{"formula": "BN (boron nitride)", "sg": "F4̄3m, cubic", "case": "vacancy-mediated O diffusion on the N sublattice, path: the lowest for long-range travel, charge +2", "xc": "HSE06", "remark": "the pair may not be bound; not checked against measurements", "migration barrier [eV]": 7.02}